First-principles data

With DFT-r2SCAN, we obtain for clean, atomically flat Os2Al3-type Ru2Al3(110) surface ((1×1) slab) (remark: not checked against measurements) a fraction of electrons reflected into another band of 0.39.
Calculations on clean, atomically flat CrB-type HfAl(001) surface ((1×1) slab) with DFT-r2SCAN (remark: not checked against measurements) yield a fraction of electrons reflected into another band of 0.03.
With DFT-r2SCAN, we obtain for CsCl-type NiAl(110) with an ordered adlayer of one O atom per primitive surface cell ((1×1) slab) (remark: not checked against measurements; the layer's order was imposed; the layer has no moiré or disorder to scatter from) a fraction of electrons reflected into another band of 0.08.
Calculations on I4/mmm Pt2Si(112) with a flat, clean surface ((1×1) slab) with DFT-r2SCAN (remark: not checked against measurements) yield a fraction of electrons reflected into another band of 0.30.
With DFT-r2SCAN, we obtain for clean, flat face-centered cubic Ir(100) surface ((1×1) slab) (remark: not checked against measurements) a fraction of electrons reflected into another band of 0.14.
With DFT-r2SCAN, we obtain for Si-terminated C54 TiSi2(010) with a flat, clean surface (cut with its top layer 0.72 Å above the next (Ti) layer, primitive surface cell, with a the shortest axis and c the longest) (remark: not checked against measurements; the bare face reconstructs in a wider cell) a fraction of electrons reflected into another band of 0.18.
With DFT-r2SCAN, we obtain for Si-terminated A15 Mo3Si(110) with a flat, clean surface ((1×1) slab) (remark: not checked against measurements) a fraction of electrons reflected into another band of 0.34.
With DFT-r2SCAN, we obtain for clean Cu-terminated CuAl(001) surface (C2/m) (cut with its top layer 1.33 Å above the next (Al/Cu) layer, primitive surface cell, cell with β = 125°) (remark: not checked against measurements) a fraction of electrons reflected into another band of 0.31.
With DFT-r2SCAN, we obtain for Si-terminated MnP-type NiSi(001) with a flat, clean surface (cut with its top layer 0.59 Å above the next (Ni) layer, primitive surface cell) (remark: not checked against measurements; the bare face reconstructs in a wider cell) a fraction of electrons reflected into another band of 0.15.
With DFT-r2SCAN, we obtain for Si-terminated fluorite NiSi2(111) with a flat, clean surface (slab cut with (Si) as the second layer, 1.55 Å beneath the top one, primitive surface mesh) (remark: not checked against measurements) a fraction of electrons reflected into another band of 0.24.
With DFT-r2SCAN, we obtain for a smooth, adsorbate-free (211)-oriented BCC Mo surface ((1×1) slab) (remark: not checked against measurements) a fraction of electrons reflected into another band of 0.16.
With DFT-r2SCAN, we obtain for atomically smooth, adsorbate-free Zr-terminated Zr2Si(110) with the CuAl2 structure (slab cut with (Si) as the second layer, 0.87 Å beneath the top one, primitive surface mesh) (remark: not checked against measurements) a fraction of electrons reflected into another band of 0.22.
Calculations on clean, flat face-centered cubic Cu(110) surface ((1×1) slab) with DFT-r2SCAN (remark: not checked against measurements) yield a fraction of electrons reflected into another band of 0.00.
With DFT-r2SCAN, we obtain for Al-terminated D022 Al3Ta(001) with a flat, clean surface ((1×1) slab) (remark: not checked against measurements) a fraction of electrons reflected into another band of 0.03.
Calculations on atomically smooth, adsorbate-free Pd-terminated Pd2Si(11-20) with the Fe2P structure (slab cut with (Pd) as the second layer, 0.44 Å beneath the top one, primitive surface mesh) with DFT-r2SCAN (remark: not checked against measurements) yield a fraction of electrons reflected into another band of 0.17.
With DFT-r2SCAN, we obtain for Al-terminated D022 Al3Nb(101) with a flat, clean surface (cut with its top layer 0.88 Å above the next (Al) layer, termination variant 1, primitive surface cell) (remark: not checked against measurements) a fraction of electrons reflected into another band of 0.07.